Calculated properties

rearranged form of amorphous HfO2 with F, then modified (O replaced by 2 F: 3.3 per nm²), recoil ejection of HfF from the surface, kick along the outward normal to the group HfF as a whole, which has 6 Hf-F bonds to the surface and whose Hf lies 1.82 Å below the highest atom, 1.19 nm² cell at 0 K
functional: r2SCAN
remark: a learned potential made the glass
average Hf-F bond length to the surface before the kick: 2.11 Å
Hf-F bond length within the group before the kick: 1.86 Å
summed Bader atomic charges of the moiety before the momentum kick: 2.17 e
Bader effective charge of the struck hafnium atom before momentum transfer: 2.81 e
average Bader charge on the bonded F neighbours prior to recoil: -0.74 e